First-principles data

AM05 gives MnNi3Ga2 in P-3m1 (spins up-up-down) (remark: doubtful) an energy relative to the ferromagnetically initialized state of 4.616 meV per Mn atom.